Simulation summary

Experimentally, BiFeO3 (perovskite) has a saturation moment per atom of 0.01 μB (in a saturating field, 5 K, weak ferromagnetism of canted antiferromagnet, epitaxial film, SQUID magnetometry). Calculations on BiFeO3 [R3c] with PBEsol (remark: not the ground state) yield a net moment of 0.64 μB per atom.

Calculations on an isolated sheet of InS (two layers, parallel, S over a hollow) with PBE+D3(BJ) yield a binding energy of the two layers of 0.286 J/m².

With r2SCAN, we obtain for TaAs2 [C2/m] (remark: doubtful: it includes the strain energy of another functional's geometry) an energy of formation of -0.54 eV per atom.

With PET-OMAD-S+D3(BJ) (machine-learned potential), we obtain for ordered In<sub>0.5</sub>Al<sub>0.5</sub>As [R3m] a volume of 24.7 Å³ per atom.

With PET-OMat-S (machine-learned potential), we obtain for Ni<sub>3</sub>SeS [R3] (1 + 1 superlattice) a volume of 14.2 Å³ per atom.

As measured, Pd (Fm-3m) has a = 3.89 Å (fcc, 298 K) and a density of 12.02 g/cm³ (cubic, 293 K). Calculations on Pd [Fm-3m] with PBE yield a lattice constant a of 3.941 Å, a density of 11.55 g/cm³, a mean distance to the nearest neighbour of 2.787 Å and a mean distance from Pd to its 12 nearest neighbours of 2.787 Å.

With r2SCAN+D3(BJ), we obtain for an isolated sheet of InTe a calculated band gap of 1.95 eV.

With PBE, we obtain for Y<sub>2</sub>AlN<sub>3</sub> [P-3m1] an energy of formation of -1.36 eV per atom.

With HSE06, we obtain for a sheet of Zn2PBr (two layers, parallel, Br over Br) (remark: doubtful) an electron affinity of 3.80 eV.

Calculations on ordered AlP<sub>0.5</sub>As<sub>0.5</sub> [R3m] with r2SCAN (remark: doubtful: it includes the strain energy of another functional's geometry) yield an energy of formation of -0.68 eV per atom.

In experiments on MgSe (Fm-3m), a = 5.462 Å (rock salt) and the density is 4.2 g/cm³ (rock salt). With PBE, we obtain for NaCl-type MgSe a lattice constant a of 5.504 Å, a density of 4.114 g/cm³, a mean distance to the nearest neighbour of 2.752 Å and a mean distance from Se to its 6 nearest neighbours of 2.752 Å.

With PBEsol, we obtain for HfTiCO [R3m] a density of states within about 0.4 eV of the Fermi level of 0.363 states/eV per atom.

With WC, we obtain for Ti<sub>2</sub>CuRuNi<sub>2</sub>Al<sub>2</sub> [P4mm] (2 + 2 superlattice) a volume of 13.1 Å³ per atom.

With SevenNet-l3i5 (machine-learned potential), we obtain for MgZnPI [Pm] (3 + 3 superlattice) a volume of 28.2 Å³ per atom.

Calculations on IrPtNi<sub>2</sub>GeSi<sub>3</sub> [Pm] (1 + 1 superlattice) with PBEsol yield a mean distance from Pt to its 10 nearest neighbours of 2.622 Å and a mean distance from Ir to its 10 nearest neighbours of 2.610 Å.

Calculations on an isolated sheet of Ge<sub>2</sub>SbScSe<sub>5</sub> with HSE03 (remark: doubtful) yield an ionization potential of 5.03 eV.

Calculations on ordered MoTe<sub>0.5</sub>S<sub>0.5</sub>Se [R3m] (1 + 1 superlattice) with LDA yield an elastic constant C33 of 48.40 GPa, an elastic constant C44 of 18.80 GPa and a Poisson's ratio (Hill average) of 0.220.

Experiment gives BaNi2P2 (I4/mmm) a band gap of 0 eV (122 type, a metal, no gap). Calculations on BaNi<sub>2</sub>P<sub>2</sub> [I4/mmm] with r2SCAN yield a calculated band gap of 0.00 eV.

With PBEsol+D3(BJ), we obtain for an isolated sheet of ordered InSe<sub>0.5</sub>S<sub>0.5</sub> (two layers, parallel, S over Se) (remark: doubtful) an electron affinity of 4.27 eV.

Calculations on TaVC<sub>2</sub> [P-6m2] with r2SCAN (remark: doubtful: it includes the strain energy of another functional's geometry) yield an energy of formation of -0.22 eV per atom.

Calculations on Mn<sub>2</sub>CoNiSi<sub>2</sub> [P-3m1] (2 + 2 superlattice) with RPBE yield a calculated band gap of 0.00 eV.

With SCAN, we obtain for ScVAlAs [Pm] a density of states within about 0.4 eV of the Fermi level of 0.501 states/eV per atom.

Calculations on HfGeSi4C6 [P3m1] (2 + 2 superlattice) with PBE yield a mean electron mass of 0.93 electron masses.

With rev-vdW-DF2, we obtain for NbW2CrP2 [P4mm] (remark: doubtful: it includes the strain energy of another functional's geometry) an energy of formation of -0.27 eV per atom.